## NaSnP (P63mc)
r2SCAN+D3(BJ) results
mean lattice thermal conductivity at 300 K: 3.915 W/(m K)
lattice thermal conductivity across the c axis at 300 K: 4.973 W/(m K)
lattice thermal conductivity along the c axis at 300 K: 1.798 W/(m K)
mean lattice thermal conductivity at 300 K with a single isotope of each element: 4.068 W/(m K)

## PbSn$_{2}$Ir$_{3}$ (R32)
PET-OMAD-S (machine-learned potential) results
energy of formation: -0.04 eV/atom

## Cu$_{3}$IrMg$_{2}$ (R$\bar{3}$m)
HSE results
density of states within about 0.4 eV of the Fermi level: 0.308 states/eV per atom

## Sc2InAl3N6 (Pm)
r2SCAN+D3(BJ)-ATM results
mean electron mass: 0.46 m_e

## K$_{2}$FrF$_{3}$ (P$\bar{3}$m1)
LAK results
remark: doubtful
hole mass (harmonic mean over directions): 3.959 m_e

## GaO (Imm2), -1% axial strain in the [010] direction
LAK results
volume: 15.8 Å³/atom

## Hf3ZrTi2N6 (P4/mmm)
r²SCAN results
volume: 11.1 Å³/atom

## Nb$_{2}$Ta$_{2}$CN (P3m1), +2% isotropic strain within the (0001) plane
r²SCAN results
volume: 14.1 Å³/atom